{"compound": "amorphous SiO2 surface bearing 4.1 OH groups per nm²", "system": "reaction O-H* + Ru(EtCp)(dmpd) → O-Ru(EtCp)* + Hdmpd (Ru(EtCp)(dmpd) = (2,4-dimethylpentadienyl)(ethylcyclopentadienyl)ruthenium) at a full inhibitor layer of (dimethylamino)trimethylsilane (bound by SiMe3(NMe2) + H* → SiC3H9* + C2H7N; 2.8 per nm²), less one molecule per cell,, 1.45 nm² cell, gas at 10 Pa", "method": "transition-state theory on rev-vdW-DF2//r2SCAN+rVV10", "remark": "not checked against measurements; from a constrained structure, not a true saddle; one patch of a glass that a learned potential made; the slab has a lower form; the top may be a constrained point on the way into the layer; with estimated vibrations", "Arrhenius activation energy of the reaction from the adsorbed state (250 °C) [eV]": 1.87, "log10 of the rate constant of the reaction from the adsorbed state in s⁻¹ (250 °C)": -4.6, "log10 of the reverse rate constant in s⁻¹ (250 °C)": 4.1, "log10 of the reaction probability per collision (250 °C)": -17.8}
{"compound": "clean (0001) surface of ruthenium", "system": "reaction HfCp(NMe2)3 → C11H22HfN3* + H* (by C-H scission; HfCp(NMe2)3 = (cyclopentadienyl)tris(dimethylamido)hafnium) at a full inhibitor layer of trimethylamine (bound by NMe3 → C3H8N* + ½ H2; 3.2 per nm²), 1.57 nm² cell, gas at 10 Pa", "method": "transition-state theory on r2SCAN+rVV10", "remark": "not checked against measurements; an unconfirmed saddle; the inhibitors move aside, over an unknown barrier; with estimated vibrations", "Arrhenius activation energy of the reaction from the adsorbed state (250 °C) [eV]": 1.23, "log10 of the prefactor of the reaction from the adsorbed state in s⁻¹ (250 °C)": 8.4, "log10 of the rate constant of the reaction from the adsorbed state in s⁻¹ (250 °C)": -3.4, "log10 of the reverse rate constant in s⁻¹ (250 °C)": 8.5, "log10 of the reaction probability per collision (250 °C)": -15.2}
{"compound": "amorphous Si3N4 with 4.3 NH2 and 4.3 NH per nm²", "system": "reaction N-H* + HfI4 → N-HfI3* + HI at a full inhibitor layer of acetic acid (bound by AcOH + NH2* → C2H3O2* + NH3; 4.3 per nm²), less one molecule per cell,, 1.16 nm² cell, gas at 10 Pa", "method": "transition-state theory on r2SCAN+rVV10", "remark": "not checked against measurements; its edge-sharing tetrahedra may be unusually reactive; one patch of a glass that a learned potential made; the slab has a lower form; with estimated vibrations", "Arrhenius activation energy of the reaction from the adsorbed state (250 °C) [eV]": 1.69, "log10 of the prefactor of the reaction from the adsorbed state in s⁻¹ (250 °C)": 13.1, "log10 of the rate constant of the reaction from the adsorbed state in s⁻¹ (250 °C)": -3.2, "log10 of the reaction probability per collision (250 °C)": -3.8}